The (110) surface of Sr2AuSb in Fm-3m (5.5 Å film) was studied in HISS+SOC, where its calculated VBM–CBM gap equals 0.8 eV.